Computed values

Compound, Case, Functional, Fe 3d contribution to the orbital occupied by the extra electron in the fragmented anion [%], C 2p contribution to the orbital occupied by the extra electron in the fragmented anion [%], O 2p contribution to the orbital occupied by the extra electron in the fragmented anion [%], "Excess-electron orbital RMS radius, dissociated anion [Å]"
gaseous Fe(CO)4(NH3), name: amminetetracarbonyliron, ωB97M-V//ωB97X-D3(BJ), 50, 26, 17, 1.7